Simulation summary

InGa3AsPSb2 (space group #8), (0 1 0) facet, 4.2 Å thick layer by PBEsol → ionisation energy 5.07 eV
W2MoSi6 (space group #69), neutral V_Si center (next to 1 Mo, 5 Si and 4 W), 27-atom supercell, referenced to the pure elements by PET-MAD-S 1.6 (machine-learned potential) → formation enthalpy 1.85 eV
GaYO3 (space group #167) by HSE06 → calculated band-gap energy 5.41 eV
HfGeO4 (space group #65), neutral Li_i center, calculated in a cell of 24 atoms by PBE → max. displacement of host atoms 0.175 angstrom
W3S3TeSe2 (space group #8), ultrathin sheet, 2-layer-thick film by HSE06@PBE → calculated direct band gap 1.161 eV
ScIn2GaN4 (space group P3m1), neutral In vacancy (site 1 of 2), 32-atom cell, from the pure elements by PBEsol → formation enthalpy 6.49 eV
Ga3TeSe2 (space group Cm), sheet, 1 layer by PBE0@PBE → calculated band-gap energy 3.19 eV
InGaAl2O6 (space group R3) by MACE-MPA-0 (machine-learned potential) → average volume per atom 10.0 Å3/atom